Calculated properties

According to PBE+U, orthorhombic KSrCoO3 in Cmce has a cell length a of 5.690 Å, a unit-cell parameter b of 11.26 Å and a c lattice constant of 12.24 Å.